{"compound": "V26HfN27", "space_group": "P-6m2", "method": "r²SCAN", "mean atomic volume [Å³ per atom]": 8.6}
{"compound": "GaTlO3", "space_group": "Pna21", "method": "HSE", "mean atomic volume [Å³ per atom]": 13.2}
{"compound": "MgSrTe2", "space_group": "P-3m1", "method": "r2SCAN+rVV10", "mean atomic volume [Å³ per atom]": 31.3}
{"compound": "V2CaRb4Cs2O8Te", "space_group": "P-3m1", "method": "r²SCAN", "mean atomic volume [Å³ per atom]": 27.4}
{"compound": "Zr9In2N8", "space_group": "P-3m1", "method": "r²SCAN", "mean atomic volume [Å³ per atom]": 13.8}
{"compound": "Ni2Co", "space_group": "P63/mmc", "method": "r²SCAN", "mean atomic volume [Å³ per atom]": 10.6}
{"compound": "ordered Mg0.5Cd0.5Te", "space_group": "I-42d", "method": "r2SCAN+rVV10", "mean atomic volume [Å³ per atom]": 34.0}
{"compound": "Al20Pt6RhLi9", "space_group": "C2/m", "method": "BEEF-vdW", "mean atomic volume [Å³ per atom]": 14.4}
{"compound": "Pr2AlO3N", "space_group": "I4mm", "method": "r²SCAN", "mean atomic volume [Å³ per atom]": 12.6}
{"compound": "BePt5Mg3", "space_group": "P-62m", "method": "r²SCAN", "mean atomic volume [Å³ per atom]": 14.8}
{"compound": "Li2GeSe3", "space_group": "Cmc21", "method": "r²SCAN", "mean atomic volume [Å³ per atom]": 23.9}
{"compound": "Cr2AuB2", "space_group": "I-4m2", "method": "r²SCAN", "mean atomic volume [Å³ per atom]": 10.4}
{"compound": "BiLa3O3", "space_group": "Pnnm", "method": "r²SCAN", "mean atomic volume [Å³ per atom]": 22.5}
{"compound": "InGeAsO6", "space_group": "P312", "method": "r2SCAN+rVV10", "mean atomic volume [Å³ per atom]": 10.4}
{"compound": "Al2CO", "space_group": "Pna21", "method": "r²SCAN", "mean atomic volume [Å³ per atom]": 11.1}
{"compound": "Hf3CeO8", "space_group": "P-1", "method": "r²SCAN", "mean atomic volume [Å³ per atom]": 12.2}